| crystal | case | theory | remark | result |
|---|---|---|---|---|
| P63/mmc InGaO3(0001) on P-3m1 MgAl2C2(0001) | - | r2SCAN+rVV10 with HSE06 band edges | - | valence offset (film less substrate) -3.69 eV; conduction offset (film less substrate) -2.92 eV |
| Fd-3m LaPt2(111) on Pm-3m Pd3Sn(111) | - | r2SCAN+rVV10 | - | work of separation 3.00 J/m²; shortest distance across 2.58 Å; contact potential -1.25 eV |
| Ni(001) on top of ilmenite-type MgTiO3(0001) | - | r2SCAN+rVV10 with HSE06 band edges | - | electron barrier 1.86 eV |
| I41/amd YSi2(103) on P63/mmc Er(0001) | - | r2SCAN+rVV10 | - | work of separation 2.54 J/m²; shortest distance across 2.77 Å; contact potential 0.90 eV |
| Si(001)–Lu3Si5 interface, with interfacial Al | - | r²SCAN | - | interface energy 0.79 J/m² |
| ZnP2(001) deposited on K2Te(111) | - | r2SCAN+rVV10 | - | work of separation 0.48 J/m²; shortest distance across 2.75 Å; interface dipole 2.25 eV |
| MoSe2/MoSi2N4 heterobilayer | - | r2SCAN+rVV10 | - | binding energy 18.88 meV/Å²; spacing 3.393 Å; interface dipole 0.146 eV |
| Zn-for-Ga substitution at the TiN(111)/GaN(10-10) interface | 0.76×10¹⁴ per cm² | r²SCAN | the reference site may not be converged; an idealized interface; this method failed its lab check on Si and Ge | segregation energy (from the interior of GaN) -1.13 eV |
| TiIr on GaAs(001) | - | r2SCAN with HSE06 band edges | this method failed its lab check | electron barrier 0.50 eV; hole barrier 0.72 eV |
| substitutional P on the Si site at the C49-TiSi2(131)/Si(111) interface | 1.3×10¹⁴ per cm² | HSE | an idealized interface; the same calculation in r2SCAN failed its lab check | energy relative to the main interface site (in place of Si, in the interior of Si) 1.30 eV; energy relative to the main interface site (in place of Si, in the third atomic layer of Si) 0.57 eV; energy relative to the main interface site (in place of Si, in the first atomic layer of Si) 0.00 eV; energy relative to the main interface site (in place of Si, in the interior of C49-TiSi2) 0.97 eV |
| Sc(0001) on YF3(010) (β-YF3 structure) | - | r2SCAN+rVV10 | - | spacing 1.14 Å |
| Pm-3m Ni3Si(110) on Ia-3 Lu2O3(110) | - | r2SCAN+rVV10 | - | shortest distance across 1.87 Å; interface dipole 1.43 eV |